{"formula": "SnS-type SnGeSSe monolayer with Ge and S on top and Sn and Se on the bottom", "case": "polar initial guess, then relaxed", "xc": "DFT (r2SCAN)", "remark": "not checked against measurements", "lattice constant along the armchair axis [Å]": 4.821, "lattice constant along the zigzag axis [Å]": 3.796, "thickness between its outer atomic planes [Å]": 2.79, "polar displacement of the metals along the armchair axis [Å]": 0.674, "in-plane 2D polarization [pC/m]": 475, "electrostatic potential step (vacuum above minus below) [V]": -0.396}